## wurtz-kesterite SnZnLi$_2$Se$_4$
HSE06 results
theoretical least direct gap: 2.60 eV
observed: band gap = 2.0 eV (monoclinic)